DFT results

cleavage of AlH$_3$* into AlH$_2$* + H* on a D0₂₃ ZrAl$_3$(110) slab terminated by Al by harmonic transition-state theory on optB88-vdW//rev-vdW-DF2 (remark: the same calculation in rev-vdW-DF2 missed its lab check on barriers) -> log10 of the forward rate coefficient in s⁻¹ at 200 °C 9.9, log10 of the forward rate coefficient in s⁻¹ at 300 °C 10.5, log10 of the forward rate coefficient in s⁻¹ at 400 °C 11.0, log10 k$_b$ (s⁻¹ per site, unit coverages) at 300 °C 11.8, base-10 logarithm of the reactive sticking coefficient at 300 °C 0.0
HfSiO4 (I41/amd), Bi on Hf's site, charge 0, spin 1/2, about D2d symmetry, nucleus: O with 1 Si at 1.63 Å, 1 Hf at 2.12 Å and 1 Bi at 2.35 Å, 2.35 Å from the atom with the most spin, mean of 4 alike by r2SCAN on HSE06 geometries (remark: in a test radical the isotropic part was over 25% off the all-electron value) -> isotropic ¹⁷O hyperfine constant A$_{iso}$ -15.4 MHz, A$_{dip}$(¹⁷O) (A∥ = A$_{iso}$ + 2A_dip) -10.5 MHz
NiSi (Pnma, orthorhombic), MnP-type structure, axes b < a < c, in uniaxial strain normal to (010), lateral lattice held by r²SCAN (remark: not well converged with the k-mesh, so an early peak may not be real) -> true tensile stress at 1.2% strain 2.91 GPa, true tensile stress at 3% strain 7.12 GPa, true tensile stress at 6% strain 13.3 GPa, true tensile stress at 9% strain 19.0 GPa, true tensile stress at 12% strain 23.8 GPa
Si$_2$N$_2$O/Si(001) stack, N vacancy (charge +1; 2.7 Å into the amorphous Si2N2O from the interface; nearest its centre are O at 0.7 Å, Si at 1.9 Å and Si at 1.9 Å) in a stack by PBEsol on HSE06 geometries (remark: atoms' shifts narrowly missed their lab check; one small model of the interface; atoms move off their sites) -> defect-induced initial-state N 1s CLS of a single atom at 2.8 Å from the centre of the defect 0.71 eV, defect-induced N 1s core-level binding energy shift (initial-state approximation, mean of 2 atoms at 2.9 Å from the defect centre) 0.61 eV, defect-induced initial-state N 1s CLS of a single atom at 3.1 Å from the centre of the defect 0.41 eV, defect-induced initial-state O 1s CLS of a single atom at 3.1 Å from the centre of the defect 0.01 eV, defect-induced initial-state O 1s CLS of a single atom at 3.2 Å from the centre of the defect 0.29 eV, defect-induced initial-state Si 2p CLS of a single atom at 3.2 Å from the centre of the defect -0.24 eV
low-cristobalite SiO$_2$(101) (single-silanol coverage: 4.9 nm⁻²), those unreacted O-H bonds that were held in place (7 per cell) around the step O-MoCl4* + H2O + H2O → O-MoCl3(OH)* + HCl + H2O (earlier: MoCl5 binds at O-H and loses Cl as HCl), 1.6 nm² cell by finite-field PBEsol (remark: not checked against measurements; the product may have lower forms; each bond is taken as a local mode) -> sum of the infrared intensities of their stretching vibrations after the step, for light polarized along the surface normal 328 km/mol
Ge (Fd-3m, cubic), ordered alloy formed by replacing 1 out of every 32 Ge atoms with Si, neutral Ge31Si cell of symmetry I-43m, in tension along [111], other stresses relaxed by PBEsol -> true tensile stress at 1% strain 1.29 GPa, true tensile stress at 2.5% strain 3.23 GPa, true tensile stress at 5% strain 6.11 GPa, true tensile stress at 7.5% strain 8.84 GPa, true tensile stress at 10% strain 11.0 GPa, true tensile stress at 12.5% strain 12.3 GPa
(CH$_3$)$_3$CNH$_2$ adsorbate on Ru(0001) predosed with 1.3 dmbd per square nanometre, 1.59 nm² cell, dmbd: 2,3-dimethylbutadiene by optB88-vdW//rev-vdW-DF2 (remark: the same calculation in rev-vdW-DF2 missed its lab check on clean surfaces; the clean surface's cell may differ in width) -> adsorption energy difference from the bare surface (positive if weaker) 0.24 eV
single Pt adatom at an A step (with a square microfacet) of Cu(111) by transition-state theory on r2SCAN+rVV10 (remark: this method missed its lab check on barriers; the adatom is metastable, as it's lower once it enters or rearranges the surface) -> hopping rate per path along the step edge, at its foot, at 25 °C 4000 s⁻¹, hopping rate per path along the step edge, at its foot, at 100 °C 240000 s⁻¹, hopping rate per path along the step edge, at its foot, at 250 °C 2.5e+07 s⁻¹, hopping rate per path along the step edge, at its foot, at 400 °C 3.3e+08 s⁻¹
(10-14) MnCl$_2$ surface, reaction Mn* + 2 Cl* + 2 N2H4(g) → Mn vacancy + MnCl2(N2H4)2(g) at a top Mn atom (originally bonded to 5 Cl), 1.58 nm² cell by rev-vdW-DF2//r2SCAN+rVV10 (remark: not checked against measurements) -> overall reaction energy per atom removed 0.17 eV
first transition state in the aqueous cleavage of the Ge-O bond of GeH(GeH3)2-OH (a cluster model of germanium) by water, 3 further explicit waters, in pure water, associative path; at this point: Ge-O forms and 2 H transfers by B3LYP-D4/C-PCM -> length of the Ge–O bond to the leaving group 2.100 Å, magnitude of the imaginary vibrational frequency 400 cm^-1, Ge···O distance for the bond being formed 2.295 Å, angle θ between the incipient bond and the bond to the leaving group (LG) 168 °
amorphous InGaZnO$_4$ (a-InGaZnO$_4$), Zn atom (bonded to 5 O; 2.42 Å from the defect) at an O vacancy (charge +2; the missing O was bonded to 1 In, 1 Ga and 2 Zn; nearest metals Zn at 2.2 Å, Zn at 2.4 Å, Ga at 2.5 Å, In at 2.6 Å and Ga at 3.5 Å) by LAK on r2SCAN geometries (remark: such values missed their lab check; a learned potential made the glass; the sign means little, as η is near 1) -> ⁶⁷Zn NMR quadrupolar coupling parameter C_Q 12.2 MHz
amorphous gallium-zinc oxide (1:1 Ga:Zn), O atom (neighbours Ga at 1.83 Å (which has 4 O), Ga at 1.84 Å (4 O), Zn at 2.08 Å (4 O); 2.72 Å from the defect) at interstitial H (charge -1; as H on metal; nearest metals Zn at 1.7 Å, Zn at 1.8 Å, Ga at 3.0 Å, Ga at 3.1 Å and Ga at 3.1 Å) by LAK on r2SCAN geometries (remark: such values missed their lab check; a learned potential made the glass; usually not the lowest form at this charge) -> ¹⁷O quadrupole coupling constant (C_Q) 4.60 MHz, η (EFG) 0.62